| crystal | space group | system | method | isotropic ¹³C hyperfine coupling a [MHz] | axial ¹³C hyperfine coupling b (A∥ = a + 2b) [MHz] | net spin on the atom (in its Voronoi cell) [electrons] |
|---|---|---|---|---|---|---|
| C | Fd-3m | Mo on C's site, charge +1, spin 1/2, about C2v symmetry, nucleus: C with 3 C at 1.50 to 1.52 Å and 1 Mo at 1.85 Å, 1.85 Å from the atom with the most spin, mean of 2 alike | PBEsol on HSE06 geometries | -10.5 | -1.02 | 0.021 |